| formula | space group | case | method | remark | result |
|---|---|---|---|---|---|
| amorphous phase of In-Ga-Zn-O with 1:1:4 cation stoichiometry | - | Ga atom (bonded to 5 O; to 4 O without the defect; 2.71 Å from the defect) at interstitial H (charge +1; as a hydroxyl; nearest metals Zn at 2.3 Å, Ga at 2.6 Å, Ga at 2.7 Å, In at 2.9 Å and Zn at 2.9 Å) | r²SCAN | not checked against measurements; a learned potential made the glass; without the cell's charged background, about 0.2 eV higher per unit of positive charge; with the core hole its sign may differ | initial-state contribution to the Ga 1s binding energy shift from the average over Ga atoms in the defect-free film 0.01 eV; initial-state ΔBE(Ga 1s) vs. the same atom without the defect 0.29 eV |
| AlN, layered hexagonal, buckling suppressed by constraint, cation-site dopants Ga (16.7%) and Y (16.7%) | - | stress-free, one quasi-random Al32Ga8Y8N48 cell | r²SCAN+rVV10 | - | ECN(N) 4.1; mean interatomic distance from N to its bonded neighbors 1.987 Å |
| one Si atom on a suspended, one-atom-thick h-BN sheet with a divacancy | - | - | HSE06-D3(BJ) on r²SCAN+rVV10 geometries | r2SCAN+rVV10 missed the one such barrier measured; only between two bound sites, not for getting free; leaving the opening costs more; partly strain, at r2SCAN+rVV10's lattice constant | activation energy for passage through the sheet from the lowest-energy site 0.83 eV |
| bixbyite-structure In2O3(111) surface hydroxylated with 3.4 bridge-bonded OH per nm² | - | reaction O-InMe2* + O3 → O-InMe(CH2-OOOH)* (oxidant's insertion; following O-H* + InMe3 → O-InMe2* + CH4; the grafted In is bonded to one O and one OH of the surface), 1.78 nm² cell | r²SCAN+rVV10 | - | Bader net atomic charge on the reacting C atom, transition state -0.49 e; Bader net atomic charge on the reacting H atom, transition state 0.40 e |
| reaction Ni(CH2CHCH2)(Cp)* → Ni(CH2CCH2)(Cp)* + H* on Ni-terminated δ-Ni2Si(100) (axes b < a < c) precovered with 2.9 N(CH3)2 per nm² | - | 1.05 nm² cell | rev-vdW-DF2 | this method missed its lab check on clean surfaces' barriers; the layer rearranges into a higher form than its reference, and a lower one may exist | ETS − E(gas-phase reactant) -0.23 eV |
| a shorted capacitor of polar (Pca21) HfO2 (001) between W(110) electrodes | - | 8 cation planes thick, bcc W strained to fit the film, abrupt single-domain model, polarization counted from cubic fluorite, with 1/2 O added for each outermost cation at its top interface, polarized away from the top interface, at the interface that the polarization points toward | r²SCAN+rVV10 | not checked against measurements | d_int (last cation plane of the film to first plane of the electrode) 2.55 Å; buckling of the interfacial electrode plane 0.35 Å; net Bader charge on the half of the electrode adjacent to the interface -0.11 e/nm²; mean O Bader charge (outermost O sites of the film) -1.26 e; maximum height of the film's O atoms above its outermost cation plane 0.86 Å |
| Al(C2H5)3* dissociation to Al(C2H5)2* and C2H5* on Al–Co-terminated CoAl(110) with an adlayer of 14.3 Al atoms nm⁻² | - | 0.91 nm² cell | rev-vdW-DF2 | the saddle has no imaginary mode on a rigid slab | breaking Al-C bond distance at the TS 2.68 Å; net adsorbate charge at the transition state from Bader analysis -0.53 e; E_ZPE(TS) − E_ZPE(IS) -0.01 eV |
| reaction Al(CH3)3I* + Cu* → Al(CH3)2I* + Cu(CH3)* on Cu(111) | - | - | harmonic transition-state theory on RPBE//rev-vdW-DF2 | the path may rise further; only an estimate, as no saddle converged | log10 of the backward rate constant in site⁻¹ s⁻¹ at 300 °C and unit coverages 2.2 |
| SnSSe over SnS2 (S, Sn and Se planes from the bottom up) at the AbC AcB/AbC BaC midpoint stacking | - | sites lettered from the bottom, anions in capitals, strained to a common lattice | optB86b-vdW | not checked against measurements | ΔV (top vacuum − bottom vacuum) 328.8 mV |
| AlN (aluminum nitride) | P63mc | Be_i at a pure-edge threading dislocation with b = 1/3⟨11-20⟩, Burgers vector 1/3⟨11-20⟩, line along [0001], glide plane (1-100), core structure: 4 ring, one defect per 10.0 Å of line | dielectric-dependent r²SCAN hybrid on r²SCAN geometries | the same calculation in r2SCAN missed its lab check in Si; the clean core has a lower form, which was corrected for | binding energy to the dislocation (positive = attractive) for a mid-gap Fermi level, charge state 0 at the core and +2 in the bulk 4.26 eV |
| reaction of H3PO4 with Si(OSiH3)3–OSiH3 (model compound for SiO2) that cleaves the Si–O linkage in aqueous solution | - | 3 further explicit waters, etchant at 1 mol/L, associative path | ωB97M-V/C-PCM//B3LYP-D4 | this method missed its lab check | ΔG_TS1 relative to the sum of the isolated reactants (Si–O bond making, T = 25 °C) 62.2 kJ mol⁻¹; free energy of intermediate 1 (adduct) at 25 °C with respect to the separated reactants 52.0 kJ mol⁻¹ |
| CdI2-type HfS2 | - | hafnium-site lead (Pb_Hf) | r²SCAN+rVV10 with HSE06 band edges | a charge may not be stable | zero-phonon energy for electron capture at a centre of charge -1 0.94 eV; lattice reorganization energy λ (e⁻ capture, initial q = -1) 0.29 eV; mean phonon energy of the q → q − 1 electron-capture transition with q = -1 30 meV; HR factor S, lower limit (e⁻ capture, charge state -1) 9.6; classical energy barrier to non-radiative electron capture by the defect in charge state -1 0.36 eV; full width at half maximum of the emission band at room temperature for electron capture at charge -1 0.31 eV |